Simulation summary

Within r2SCAN molecular dynamics, one impact of a neutral 50 eV Ar atom on surface-chlorinated monoclinic HfO2(-111), Cl coverage 2.3 terminal + 6.9 bridging per nm² (θ_i = 0°, b = 0.48 Å from Cl at +1.1 Å and 1.72 Å from Hf at −0.6 Å relative to the top, T_slab = 0 K) (remark: one trajectory, not a mean) is found to have a max. recoil energy (target Cl atoms) of 32.55 eV.
A Zr atom (bonded to 6 O at 1.94 to 2.64 Å; 4.2 Å from the defect's centre; 4.7 Å into the amorphous Hf0.5Zr0.5O2 from the SiO2/Hf0.5Zr0.5O2 interface nearest the channel's upper face) at interstitial H (charge +1; 1.4 Å into the amorphous Hf0.5Zr0.5O2 from the SiO2/Hf0.5Zr0.5O2 interface nearest the channel's lower face) in a stack of Hf0.5Zr0.5O2/SiO2 gate stack on Si(001) was studied in HSE06 hybrid DFT (remark: one small model of the interface), where its q_Zr (IAO, ground state) equals 1.61 e.
Ga migration along the Σ5 (310)[001] symmetric tilt grain boundary in fcc Rh was studied in RPBE (remark: the same calculation in r2SCAN missed its lab check), where its energy of substitutional Ga above the most favourable Ga configuration there equals 0.00 eV, its energy difference between the substitutional Ga–vacancy pair on Rh sites and the most stable state of Ga there equals 1.12 eV and its energy penalty for Ga as an interstitial or interstitialcy relative to its most stable state there equals 0.55 eV.
the reaction Ru(C6H6)(chd)* → Ru(chd)* + C6H6* on Ru(10-15) precovered with 5.9 O per nm² (1.69 nm² cell, chd: 1,3-cyclohexadiene) was studied in RPBE//rev-vdW-DF2 (remark: the layer rearranges into a higher form than its reference, and a lower one may exist; an adsorbate's ring lies on the surface, and has nearly left its metal; the search may have missed a lower arrangement of the layer), where its forward activation barrier from the adsorbed reactant equals 0.13 eV.